r²SCAN gives a (110)-oriented Mn3NRh antiperovskite surface (terminated by 2 Mn, with MnRhN beneath) a work function φ of 3.8 eV.